First-principles data

Task: estimate the r2SCAN+rVV10 result for neutral antisite indium on the thallium sublattice (In_{Tl}) (site 2 of 2) in Tl3In2I5 (space group C2/m) (30-atom supercell, elemental reference states).
Answer: formation enthalpy 0.49 eV

Q: What does DFT (PBEsol) give for a neutral N vacancy in La2NiN2 (space group I4/mmm) (25-atom cell, from the pure elements)?
A: The formation enthalpy is 3.01 eV.

Q: What does r2SCAN meta-GGA give for a neutral germanium-site vacancy (V_{Ge}) in Sc4InGeC2 (space group P-6m2) (32-atom supercell, elemental reference states) (remark: doubtful)?
A: The formation enthalpy is 1.31 eV.

Task: estimate the r2SCAN+rVV10 result for a neutral indium-site vacancy (V_{In}) in CuInHf2O6 (space group R3) (40-atom supercell, elemental reference states) (remark: doubtful: it includes the strain energy of another functional's geometry).
Answer: formation enthalpy 3.24 eV

Q: What does DFT (PBEsol) give for a neutral nitrogen-site vacancy (V_{N}) in Ti4Si2CN (space group P-3m1) (32-atom supercell, elemental reference states) (remark: doubtful)?
A: The formation enthalpy is 4.49 eV.

Q: What does r2SCAN+rVV10 give for neutral antisite palladium on the zinc sublattice (Pd_{Zn}) in NbPd5Zn (space group P4/mmm) (28-atom supercell, elemental reference states)?
A: The formation enthalpy is 2.30 eV.

Q: What does r2SCAN+SOC give for the neutral carbon interstitial (C_{i}) in LaPdGa5 (space group P4/mmm) (28-atom supercell, elemental reference states)?
A: The formation enthalpy is 1.12 eV.

Q: What does DFT (PBEsol) give for neutral antisite silver on the platinum sublattice (Ag_{Pt}) in Ba4PtAg2 (space group P-1) (35-atom supercell, elemental reference states)?
A: The formation enthalpy is 1.43 eV.